Simulation summary

When Ca₃Na₂PaSe₆ (C2/m) is calculated with r2SCAN+rVV10, the nearest neighbours (Pa–Se) is 2.86 Å, the nearest neighbours (Ca–Se) is 2.92 Å and the nearest neighbours (Na–Se) is 2.98 Å.
We ran r2SCAN+rVV10 on γ-glycine (C2H5O2N) (P31) and found that its nearest neighbours (H–N) is 1.03 Å, its nearest neighbours (C–H) is 1.09 Å and its nearest neighbours (C–O) is 1.25 Å.
When Al₂CaGaPt (I4mm) is calculated with r²SCAN, the nearest neighbours (Pt–Al) is 2.49 Å, the nearest neighbours (Pt–Ga) is 2.51 Å and the nearest neighbours (Ca–Ga) is 3.16 Å.
When Au₄Cr (I4/m) is calculated with r²SCAN, the nearest neighbours (Au–Au) is 2.86 Å and the nearest neighbours (Cr–Au) is 2.87 Å.